Computed values

formula & system & method & magnetic moment within the fragment of 1 Al and 1 Cl's atomic spheres (at 17.19 fs) [μB] & magnetic moment within the fragment of 1 Al and 1 Cl's atomic spheres (at 35.85 fs) [μB] & magnetic moment within the fragment of 1 Al and 1 Cl's atomic spheres (at 57.03 fs) [μB] & magnetic moment within the fragment of 1 Al and 1 Cl's atomic spheres (at 80.34 fs) [μB] & magnetic moment within the fragment of 1 Al and 1 Cl's atomic spheres (at 115.4 fs) [μB] & magnetic moment within the fragment of 1 Al and 1 Cl's atomic spheres (at 162.15 fs) [μB] \\
\hline
initially bare Al(111), then modified (added Cl: 1.2 per nm²) & recoil ejection of AlCl from the surface, kick along the outward normal to the group fragment of 1 Al and 1 Cl as a whole, which has 6 Al-Al bonds to the surface and whose Al lies 2.18 Å below the highest atom, 0.83 nm² cell at 0 K, one trajectory after a recoil of 2.819 eV & r2SCAN molecular dynamics & 0.00 & 0.00 & 0.00 & 0.00 & 0.00 & 0.00 \\